We ran r²SCAN on orthorhombic SnTiBa2O6 (space group Amm2) (remark: doubtful: it includes the strain energy of another functional's geometry) and found that its formation enthalpy is -2.95 eV per atom.

We ran GGA-PBE on corundum-type Ga2O3 (remark: doubtful: it includes the strain energy of another functional's geometry) and found that its formation enthalpy is -1.78 eV per atom. Experiment gives Ga2O3 (C2/m) a formation enthalpy of -1080 kJ/mol (298 K).

We ran r²SCAN on rhombohedral SnGe3SSe3 (space group R3m) (remark: doubtful: it includes the strain energy of another functional's geometry) and found that its formation enthalpy is -0.21 eV per atom.

We ran GGA-PBE on monoclinic LuYSi2O7 (space group C2) and found that its formation enthalpy is -3.17 eV per atom.

When spinel ZnGa2O4 (space group Fd-3m) is calculated with MACE-MPA-0 (machine-learned potential), the formation enthalpy is -1.94 eV per atom.

When Sn4S5Se3 (space group P3m1) is calculated with LDA (remark: doubtful: it includes the strain energy of another functional's geometry), the formation enthalpy is -0.43 eV per atom.

We ran GGA-PBEsol on rhombohedral ordered CdS0.5Se0.5 (space group R-3m) and found that its formation enthalpy is -0.51 eV per atom.

When Mo4GaSe8 (space group F-43m) is calculated with GGA-PBE (remark: doubtful: it includes the strain energy of another functional's geometry), the formation enthalpy is -0.55 eV per atom.

When NaMn4F13 (space group I-4) is calculated with PBE+U, the formation enthalpy is -2.69 eV per atom.

We ran GGA-PBE on rhombohedral HgCdC2S6 (space group R-3) and found that its formation enthalpy is 0.13 eV per atom.

When orthorhombic V4MoBa5O15 (space group Cmmm) is calculated with PBE+U, the formation enthalpy is -2.81 eV per atom.

When tetragonal ZnMg2P2 (space group I4/mmm) is calculated with GGA-PBEsol, the formation enthalpy is -0.32 eV per atom.

When tetragonal HgAuAgSiTe4 (space group I-4) is calculated with PET-OMAD-S (machine-learned potential), the formation enthalpy is -0.02 eV per atom.

We ran GGA-PBE on rhombohedral Bi2SnZn (space group R3m) and found that its formation enthalpy is 0.13 eV per atom.

When trigonal ordered ZnS0.5Se0.5 (space group P3m1) is calculated with MACE-MPA-0 (machine-learned potential), the formation enthalpy is -0.76 eV per atom.

We ran BLYP on tetragonal TaAlO4 (space group P-4m2) (remark: doubtful: it includes the strain energy of another functional's geometry) and found that its formation enthalpy is -2.90 eV per atom.